Calculated properties

## clean W(110), reaction HfCp(NMe2)3 → C11H22HfN3* + H* (by C-H scission; HfCp(NMe2)3 = (cyclopentadienyl)tris(dimethylamido)hafnium) at a full inhibitor layer of acetylacetone (enol) (bound by Hacac → C5H7O2* + ½ H2; 2.7 per nm²), 1.48 nm² surface unit cell, gas-phase pressure of 10 Pa
transition-state theory on rev-vdW-DF2//r²SCAN+rVV10 results
remark: not checked against measurements; a product has no bond to the surface, and might desorb; assumes that the H is carried off; with estimated vibrations
log10 of the net rate per site in s⁻¹ at 150 °C, ignoring competing reactions: -26.2
log10 of the net rate per site in s⁻¹ at 250 °C, ignoring competing reactions: -22.5
log10 of the net rate per site in s⁻¹ at 350 °C, ignoring competing reactions: -20.0

## Si-H-terminated α-cristobalite SiO2(101) (4.9 groups/nm²), reaction Si-H* + SiMe3(NMe2) → Si-NMe2* + SiHMe3 (SiMe3(NMe2) = (dimethylamino)trimethylsilane), 1.63 nm² surface unit cell, gas-phase pressure of 10 Pa
transition-state theory on optB88-vdW//r²SCAN+rVV10 results
remark: r2SCAN+rVV10 missed its lab check on sticking probabilities
log10 of the net rate per site in s⁻¹ at 150 °C, ignoring competing reactions: -15.0
log10 of the net rate per site in s⁻¹ at 250 °C, ignoring competing reactions: -12.7
log10 of the net rate per site in s⁻¹ at 350 °C, ignoring competing reactions: -11.1
log10 of the net rate per site in s⁻¹ at 450 °C, ignoring competing reactions: -9.9